Simulation summary

## MoSi2 in Pnma
r2SCAN results
K0: 204 GPa
experiment: MoSi2 (I4/mmm): bulk modulus 210 GPa

## K2CdZn2O4 in C2/m
r2SCAN results
E(VB) − E(VB−1): 0.51 eV

## V3NiP2 in Pmc21
r2SCAN results
V 3d contribution to N(EF) in states per eV per V atom: 1.01
Ni 3d contribution to N(EF) in states per eV per Ni atom: 0.33
P 3p contribution to N(EF) in states per eV per P atom: 0.074

## Ti4VSiSb2 in I4/mcm
r2SCAN results
number of electrons in occupied 5s states per Sb atom: 1.5
centre of gravity of the occupied Sb 5s states with respect to the Fermi energy: -10.60 eV
number of electrons in occupied 5p states per Sb atom: 3.8
centre of gravity of the occupied Sb 5p states with respect to the Fermi energy: -4.01 eV